DFT results

Within LAK on r2SCAN geometries, a Zn atom (with a share of the trapped electrons; neighbours O at 1.92 and 1.99 Å; nearest metal Zn at 2.43 Å; 4.69 Å from the defect) at interstitial H (charge -1; as a hydroxyl; nearest metals Zn at 2.5 Å, Zn at 2.5 Å, In at 2.7 Å, In at 2.9 Å and Zn at 3.0 Å) in amorphous In-Zn mixed oxide with a molar In-to-Zn ratio of 1:2 (remark: such values missed their lab check; a learned potential made the glass; it may ionize in a larger cell; metals trap two of the electrons, and in HSE06 such forms are almost never as stable as charge +1; includes a lasting rearrangement of the glass) is found to have a quadrupole coupling C_Q of ⁶⁷Zn of 42.1 MHz and a field-gradient asymmetry η of 0.71.
Within LAK on r2SCAN geometries, a Zn atom (bonded to 4 O; 3.92 Å from the defect) at an O vacancy holding two H (charge 0; as two H on metals; the missing O was bonded to 1 Ga and 3 Zn; nearest metals Zn at 1.6 Å, Ga at 2.0 Å, Zn at 2.2 Å, Zn at 2.3 Å and Ga at 3.3 Å) in amorphous Ga-Zn mixed oxide with a molar Ga-to-Zn ratio of 1:5 (remark: such values missed their lab check; a learned potential made the glass; the sign means little, as η is near 1) is found to have a quadrupole coupling C_Q of ⁶⁷Zn of -12.7 MHz.